Computed values

Calculations on a neutral missing N atom (site 6 of 6) in GaAl₅N₆ [Cm, No. 8] (36-atom cell, from the pure elements) with PBE yield a defect formation energy of 5.18 eV.

Calculations on a (100) film of BaZn2Sn2 (about 7 Å thick) with WC yield an electronic density of states near the Fermi level (within about 0.2 eV) of 0.408 states/eV per atom.

Calculations on Y₄HfTi₂SnO₁₄ [C2/m, No. 12] with r2SCAN yield an electron effective mass of 1.73 mₑ.

With MACE-MPA-0 (machine-learned potential), we obtain for a neutral Ta-on-W antisite in TaW [Cmmm, No. 65] (32-atom cell, W-rich) a defect formation energy of 0.22 eV.

With rVV10, we obtain for HfTiS2Se2 [P2/m] a softest optical mode frequency at q = 0 (negative if unstable) of -124.0 cm-1.

With PBE, we obtain for ordered PbS₀.₆Se₀.₄ (100) [Imm2, No. 44] (8.6 Å film) a theoretical direct band gap of 1.435 eV.

Calculations on a Mg-for-Na substitution (11-fold site) in Na3As-type trisodium antimonide (1 in 18) with PBE (remark: doubtful: the moment doesn't fit the electron count, so bands are partly filled on this k-mesh) yield a net spin magnetic moment per cell of 0.888 Bohr magnetons and a maximum local spin moment of 0.026 Bohr magnetons.

Calculations on Ga₃PAs₂ [P3m1, No. 156] with HSE06 yield a theoretical width of the largest electronic gap close to EF of 1.724 eV and a theoretical energy of the lowest unoccupied state relative to the highest occupied state of 1.724 eV.